| Crystal | Method | Remark | Work of separation [J/m²] |
|---|---|---|---|
| Σ5 (001) twist grain boundary in C11b WSi2 | r²SCAN | not checked against measurements; a lower structure may exist; the cut leaves faces that lie above the crystal's plain ones | 3.30 |
| Σ41 (443)[1-10] symmetric tilt grain boundary in diamond-cubic Si | HSE06 | not checked against measurements | 2.85 |
| Σ49 (853)[-111] symmetric tilt grain boundary in bcc W | RPBE | not checked against measurements | 4.44 |
| the Σ3 (552)/(112)[1-10] asymmetric tilt grain boundary in fcc Rh | RPBE | not checked against measurements | 3.67 |